First-principles data

wurtzite gallium nitride (space group P63mc), complex formed by As replacing N and P replacing N, charge +1, spin 1/2, about C1 symmetry, nucleus: Ga with 3 N at 1.92 to 1.93 Å and 1 As at 2.29 Å, 2.29 Å from the atom with the most spin, the lower in isotropic coupling's size of 2 such by PBEsol on HSE06 geometries (remark: the isotropic part lacks core polarization) → gallium-69 contact hyperfine constant -22.0 MHz, dipolar hyperfine coupling T(⁶⁹Ga) (A∥ = A_iso + 2T) -1.07 MHz
a-Ga-Zn-O (cation ratio Ga:Zn = 1:2), O atom (bonded to 1 Ga and 3 Zn; to 1 Ga and 2 Zn without the defect; 3.55 Å from the defect) at an O vacancy (charge +2; the missing O was bonded to 1 Ga and 2 Zn; nearest metals Zn at 1.9 Å, Ga at 2.2 Å, Zn at 2.6 Å, Ga at 3.2 Å and Ga at 3.9 Å) by r²SCAN (remark: not checked against measurements; a learned potential made the glass; includes a lasting rearrangement of the glass; without the cell's charged background, about 0.2 eV higher per unit of positive charge; with the core hole its sign may differ) → initial-state O 1s binding energy relative to the average for oxygen in the defect-free film -0.02 eV, ΔEB(O 1s, initial state) with respect to the same site in the defect-free cell 0.21 eV
Si–Ge bond oxidation in SiH2(GeH3)-GeH3 (SiGe model cluster) by aqueous HO2⁻, 6 further explicit waters, etchant at 1 mol/L, multistep oxidation by ωB97M-V/SMD//B3LYP-D4 (remark: this method missed its lab check; ωB97M-V's barriers for Ge and SiGe are far above those from measured etch rates) → ΔG‡ component at 25 °C from the electronic energy in vacuum -85.9 kJ mol⁻¹, solvation part of ΔG_act (continuum model, T = 25 °C) 88.0 kJ mol⁻¹, ZPE correction to the activation free energy at 25 °C 4.0 kJ mol⁻¹, thermal enthalpy term ΔH‡_therm of the Gibbs energy of activation at 25 °C 3.3 kJ mol⁻¹, contribution of the entropy of activation to ΔG‡ at 25 °C (−TΔS‡) 47.3 kJ mol⁻¹
H_i in a-In-W-O (In:W = 5:1), 165-atom sample no. 6, Fermi level at the conduction band minimum, against ½H2 by DD-PBE0 (remark: a learned potential made the glass; the activation energy is too high, to judge by measurements on In-Ga-Zn oxides) → sum of the lowest formation energy and the long-range migration barrier, charge +1 0.91 eV
solution-phase reaction [WO3(OH)]⁻ + C2H5NO2 ⇌ [WO2(C2H4NO2)(OH)2]⁻ in water, ligand, in any protonation state: acetohydroxamate by ωB97M-V/SMD//B3LYP-D4 with no outer waters (remark: not checked against measurements, and ωB97M-V/SMD's mean absolute error on binding constants is 9.3 log units) → log10 equilibrium constant (25 °C) 3.5, standard reaction free energy ΔG° at 25 °C -19.8 kJ mol⁻¹
a-Ga-Zn-O (cation ratio Ga:Zn = 2:1), Zn atom (neighbours O at 1.93, 1.97 and 2.05 Å; H at 1.63 Å; nearest metal Ga at 2.71 Å; 1.63 Å from the defect) at interstitial H (charge -1; as H on metal; nearest metals Zn at 1.6 Å, Ga at 1.9 Å, Ga at 2.9 Å, Ga at 2.9 Å and Ga at 3.0 Å) by r²SCAN (remark: such values missed their lab check; a learned potential made the glass; usually not the lowest form at this charge) → nuclear quadrupole coupling constant C_Q of ⁶⁷Zn 25.6 MHz, EFG tensor asymmetry 0.80
non-crystalline InGaZnO4 formed by cooling at 270 kelvin per picosecond, O atom (bonded to 1 In, 1 Ga and 2 Zn; to 1 In, 1 Ga and 1 Zn without the defect; 2.52 Å from the defect) at an O vacancy with one H 3.0 Å away (charge -1; as H on metal; the missing O was bonded to 1 In, 1 Ga and 1 Zn; the metals nearest to the vacant site are Zn at 1.6 Å, In at 2.0 Å, Ga at 2.5 Å, Zn at 3.1 Å and Zn at 3.5 Å) by r²SCAN (remark: not checked against measurements; a learned potential made the glass; it may ionize in a larger cell; metals trap two of the electrons, and in HSE06 such forms are almost never as stable as charge +1; includes a lasting rearrangement of the glass; without the cell's charged background, about 0.2 eV higher per unit of positive charge; with the core hole its sign may differ) → initial-state O 1s binding energy relative to the average for oxygen in the defect-free film -0.22 eV, ΔEB(O 1s, initial state) with respect to the same site in the defect-free cell 0.32 eV
Pt(111) surface with a 1/4 ML (2×2) oxygen overlayer in fcc hollow sites, C atom (in CO; bonded to O, and to Pt of the surface) of the adsorbed product of the step Ru(dmbd)(CO)3 → Ru(dmbd)(CO)2* + CO* (dmbd = 2,3-dimethylbutadiene), coverage 0.94 per nm² by r²SCAN on r²SCAN+rVV10 geometries (remark: the program warned about the relaxation's electronic state; the product may have lower forms) → ground-state QTAIM charge of C 1.11 e, Bader charge on C in the core-hole state, including the charge of the hole 0.41 e, change in adsorbate Bader electron population from the ground state to the core-hole state (overestimates electron transfer) 1.13
a-SiO2 capped with 2.1 trimethylsiloxy and 2.1 OH groups per nm², reacted O2 (turned into CH3O2 (with CH3 from the slab, on Si)), coverage 0.69 per nm² by r²SCAN on r²SCAN+rVV10 geometries (remark: one small patch, and a learned potential made the glass; the surface is metastable, as it has a lower form; other products may be lower) → change in vacuum level on adsorption (after minus before) 0.11 eV
gas-phase dissociative ionization e⁻ + AsMe2(NiPr2) → AsMe(NiPr2) + CH3⁺ + 2 e⁻ by B2GP-PLYP-D3(BJ)//ωB97X-D3(BJ) (remark: not checked against measurements) → Eth (thermochemical, 0 K) 12.32 eV
4H-SiC (space group P63mc), Ag on Si's site, 4H polytype, charge -2, spin 1/2, on the hexagonal site of Si, about C1 symmetry, nucleus: C with 3 Si at 1.81 to 1.83 Å and 1 Ag at 2.14 Å, 3.44 Å from the atom with the most spin by PBEsol on HSE06 geometries → isotropic ¹³C hyperfine coupling constant 18.7 MHz, anisotropic ¹³C HFC A_aniso (A∥ = A_iso + 2A_aniso) 20.2 MHz, spin density integrated over the atom's Voronoi cell 0.210 electrons
reaction Rh(MeCp)(chd)* → Rh(cyclo[C(CH2)CHCHCHCH])(chd)* + H* on Rh(211), chd: 1,3-cyclohexadiene by harmonic transition-state theory on RPBE//rev-vdW-DF2 (remark: an adsorbate's ring lies on the surface, and has nearly left its metal) → 200 °C forward rate constant, log10(k/s⁻¹) 7.7, 300 °C forward rate constant, log10(k/s⁻¹) 8.6, 400 °C forward rate constant, log10(k/s⁻¹) 9.2
the gas-phase protolysis SiH2IOCH3 + CH3OH → SiH2(OCH3)2 + HI by ωB97X-D3(BJ) → reaction entropy ΔSr (298 K, 1 bar) -22.5 J/(mol K), reaction zero-point energy change ΔE_ZPE -11.1 kJ mol⁻¹
β-gallium oxide (space group C2/m), complex formed by Al replacing Ga and Li replacing Ga, charge 0, spin 1, on the Ga site with 4 O at a mean 1.84 Å and the Ga site with 6 O at a mean 2.00 Å, about C1 symmetry, nucleus: O with 3 Ga at 1.85 to 1.99 Å, 3.94 Å from the atom with the most spin by r²SCAN on HSE06 geometries (remark: in a test radical the isotropic part was over 25% off the all-electron value) → isotropic ¹⁷O HFCC -18.2 MHz, anisotropic part b of the ¹⁷O hyperfine interaction (A∥ = a_iso + 2b) -13.2 MHz
zirconium disilicide (space group Cmcm), Li replacing Si, the lowest of the inequivalent sites by optB86b-vdW on r²SCAN geometries (remark: not checked against measurements) → dissolution energy of Li with elemental bulk Li and Si as reference states 0.39 eV
amorphous In-Ga-Zn oxide (In:Ga:Zn = 1:1:2), Ga atom (bonded to 4 O; 3.33 Å from the defect) at an O vacancy (charge 0; the missing O was bonded to 1 Ga and 2 Zn; nearest metals Zn at 1.6 Å, Ga at 1.6 Å, Zn at 2.1 Å, Zn at 3.3 Å and Ga at 3.3 Å) by LAK on r²SCAN geometries (remark: such values missed their lab check; a learned potential made the glass; includes a lasting rearrangement of the glass; the sign means little, as η is near 1) → nuclear quadrupole coupling constant C_Q of ⁷¹Ga 7.0 MHz